formula & space group & system & theory & remark & result \\
\hline
amorphous InGaZnO_x (In/Ga/Zn molar ratio 3/2/1) & - & O atom (bonded to 4 In at 2.12 to 2.31 Å), pristine, quenched model 7 & LAK on r²SCAN geometries & such values missed their lab check; a learned potential made the glass & quadrupole coupling C_Q of ¹⁷O -1.77 MHz \\
the product complex of the gas-phase silylation MoOCl3 + SiH2Cl2 → MoO(SiHCl2)Cl2 + HCl & - & doublet & ωB97X-D3(BJ) & - & Mo-Cl distance (bond that the reaction breaks) 2.74 Å; Mo-Cl Mayer bond order (bond that the reaction breaks) 0.32; H-Si distance (bond that the reaction breaks) 5.28 Å; H-Si Mayer bond order (bond that the reaction breaks) 0.00; Mo-Si distance (bond that the reaction forms) 2.49 Å; Mo-Si Mayer bond order (bond that the reaction forms) 0.91 \\
GaN & P63mc & Ti on Ga's site at the threading edge (a-type) dislocation, Burgers vector 1/3⟨11-20⟩, line along [0001], glide plane (1-100), core structure: 8 ring, one defect per 10.4 Å of line & HSE06 on r²SCAN geometries & not checked against measurements & most stable charge state (at the core, Fermi level at mid-gap) 1 e; most stable charge state (in the bulk, Fermi level at mid-gap) 1 e; transition level above the bulk valence band (+1/-1, at the core) 2.37 eV; transition level above the bulk valence band (+1/0, in the bulk) 2.94 eV \\
hydroxylated bixbyite In2O3(111), with 3.4 bridging OH per nm² & - & surface O atom (bonded to 3 In, and to Zn of the adsorbate; 0.4 Å below the adsorbate-free surface's top heavy atom) beside the adsorbed product of the step O-ZnEt* + H2O → O-Zn(OH)* + C2H6 (earlier: ZnEt2 binds at O-H and loses Et as C2H6), coverage 0.56 per nm² & r²SCAN+rVV10 & the product may have lower forms & shortest bond length O-In 2.15 Å; longest bond length O-In 2.30 Å; bond length O-Zn (to the adsorbate) 1.91 Å \\
initially bare 4H-SiC(11-20), after adsorbing 3.7 Br per nm² & - & 1.07 nm² cell & r²SCAN+rVV10 & - & mean Bader charge before the modification (surface Si bonded to 1 Br of the added atoms) 2.76 e; mean Bader charge after the modification (surface Si bonded to 1 Br of the added atoms) 2.89 e; mean length of the intact back bonds to C before the modification (surface Si bonded to 1 Br of the added atoms) 1.796 Å; mean length of the intact back bonds to C after the modification (surface Si bonded to 1 Br of the added atoms) 1.849 Å \\
the reaction SiH3CH3* → CH3* + SiH3* on Si-terminated tetragonal MoSi2(112) precovered with 9.7 CO per nm² & - & 1.24 nm² cell & harmonic transition-state theory on RPBE//rev-vdW-DF2 & the layer has a lower arrangement that the search missed; the barrier may be too high, as the path starts above the reactants' lowest state; the surface itself rearranges; counts from the reactant's rearranged layer; the top may be too high, as its layer is in a higher form than the reactant's; may include a further rebuilding of the surface; only an estimate, as no saddle converged & log10 of the reaction probability per collision from the gas (300 °C, if the layer doesn't block it) -32.3 \\
stibnite Sb$_{2}$S$_{3}$ & - & substitutional tantalum on the antimony site, 4c Wyckoff site, 5 S neighbors, mean distance 2.70 Å & r²SCAN+rVV10 & a lower state may be missing; the spin is unsure & unpaired electrons (charge +2) 0.0; unpaired electrons (charge +1) 1; unpaired electrons (charge -1) 1; unpaired electrons (charge -2) 2; local moment on the Ta atom (charge +1, in its PAW sphere) 0.51 μB; local moment on the Ta atom (charge -1, in its PAW sphere) 0.51 μB \\
elementary step Ru(PF$_{3}$)$_{4}$* → Ru(PF$_{3}$)$_{3}$* + PF$_{3}$* on RuAl(110) with mixed Al/Ru termination & - & - & rev-vdW-DF2 & this method puts whole depositions too far uphill & reaction energy (each species adsorbed separately) -0.76 eV \\
amorphous Ga-Zn-O with Ga:Zn = 2:1 & - & O atom (bonded to 2 Ga and 2 Zn; 3.70 Å from the defect) at interstitial H (charge +1; as a hydroxyl; nearest metals Ga at 2.3 Å, Zn at 2.4 Å, Ga at 2.5 Å, Ga at 2.5 Å and Zn at 2.6 Å) & HSE06 on r²SCAN geometries & such values missed their lab check; a learned potential made the glass & quadrupole coupling C_Q of ¹⁷O 3.68 MHz \\
Ar at a Σ3(110) twist GB in bcc Mo & - & solute concentration at the boundary of 1 atom/0.84 nm² & DFT-PBEsol & only its sign in r2SCAN was checked against measurements & Rice-Wang change in the work of separation per solute atom (negative if embrittling) (solute at its most stable site on either fracture surface) -7.38 eV \\
baddeleyite (ZrO$_{2}$) & - & substitutional germanium on the zirconium site complexed with substitutional aluminum on the zirconium site, charge 0, spin 1/2, about C1 symmetry, nucleus: O with 1 Ge at 1.80 Å and 2 Zr at 2.26 to 2.32 Å, 2.45 Å from the atom with the most spin & DFT-HSE06 & a lower, rearranged state exists & isotropic ¹⁷O hyperfine coupling a -27.9 MHz; axial ¹⁷O hyperfine coupling b (A∥ = a + 2b) -19.7 MHz; quadrupole coupling eQVzz/h of ¹⁷O -6.30 MHz; field-gradient asymmetry η 0.28; net spin on the atom (in its Voronoi cell) 0.110 electrons; net s spin on the atom (in its PAW sphere) 0.004 electrons \\
Ir(CH$_{2}$CHCH$_{2}$)$_{3}$* dissociation to Ir(CH$_{2}$CHCH$_{2}$)$_{2}$* + CH$_{2}$CHCH$_{2}$* on CH$_{2}$CHCH$_{2}$-precovered Ir(111) (3.1 CH$_{2}$CHCH$_{2}$ nm⁻²) & - & surface cell area 1.61 nm² & RPBE//rev-vdW-DF2 & any barrier to entering the layer is left out & energy of the transition state relative to the gas-phase reactant 2.19 eV \\